{"formula": "MgTi2CuZn2CdSi2", "sg": "Amm2", "xc": "PET-MAD-S 1.6 (machine-learned potential)", "transverse acoustic velocity vT in polycrystalline form [km s⁻¹]": 2.908, "elastic-constant Debye temperature TD [K]": 386.3}
{"formula": "Ti5RhPd4(101) surface", "sg": "P4/mmm, tetragonal", "case": "d_slab = 8.4 Å", "xc": "r2SCAN+D3(BJ)", "vacuum work function [eV]": 3.88}
{"formula": "ordered Cd0.2Zn0.8S0.4Te0.6(11-20) surface", "sg": "R3m, rhombohedral", "case": "d_slab = 8.3 Å", "xc": "HISS+SOC", "electron affinity (EA) [eV]": 3.36}
{"formula": "BaCaSn(001) surface", "sg": "Pnma, orthorhombic", "case": "d_slab = 14.3 Å", "xc": "PBEsol+D3(BJ)", "remark": "doubtful: it includes the strain energy of another functional's geometry", "surface energy γ [J m⁻²]": 0.93}